We ran r2SCAN+rVV10 on MoF₆ on bare θ-phase TaN(0001) terminating in Ta (1.12 intact molecules per nm²) (remark: partly dissociated, with a bond stretched by over 18%; the surface is metastable, as it has a lower form; at best metastable, as a reacted form is lower in r2SCAN+rVV10) and found that its shortest adsorbate–surface F–Ta distance is 1.97 angstrom and its largest Mo-F bond length change upon adsorption is 0.364 angstrom.